First-principles data

## ZrWCo [#74]
r²SCAN results
formation energy: -0.06 eV/atom

## CaGa2O4 [#11], carriers: electrons
PBEsol, with the gap widened to HSE06's results
electronic permittivity with the gap widened to HSE06's: 3.4
static permittivity with the gap widened to HSE06's: 12.4

## B2 CoAl [Pm-3m]
r²SCAN results
volume: 11.4 Å³/atom

## (10-11)-oriented Hf2CN surface [#194]
r²SCAN results
surface energy: 2.58 J/m2